monoclinic ZrO2 in P21/c, C on O's site next to Sc on Zr's site, charge 0, spin 1/2, on the O site with 3 Zr at a mean 2.09 Å, about C1 symmetry, nucleus: Zr with 6 O at 2.11 to 2.29 Å and 1 C at 2.22 Å, 2.22 Å from the atom with the most spin by PBEsol on HSE06 geometries (remark: this charge is never the stable one; the isotropic part lacks core polarization) => ⁹¹Zr dipolar hyperfine term T (A∥ = a_iso + 2T) -4.80 MHz
HfZrO4 in Pc, Al on Hf's site next to Al on Zr's site, polar orthorhombic phase, Hf and Zr in alternate (001) planes, charge -1, spin 1/2, about C1 symmetry, nucleus: Zr with 7 O at 2.01 to 2.40 Å, 2.4 Å from the atom with the most spin by HSE06 hybrid DFT (remark: this charge is never the stable one; the isotropic part lacks core polarization) => ⁹¹Zr dipolar hyperfine term T (A∥ = a_iso + 2T) -0.27 MHz